Computed values

Crystal	Symmetry	Case	Functional	Thermoelectric power (TEP) at 600 K with doping of 1e+18 per cubic centimetre [uV/K]	Thermoelectric power (TEP) at 600 K with doping of 1e+19 per cubic centimetre [uV/K]	Thermoelectric power (TEP) at 600 K with doping of 1e+20 per cubic centimetre [uV/K]
Cu2CdSnTe3Se	Cm	electrons	HSE06 + spin-orbit coupling	-407	-228	-92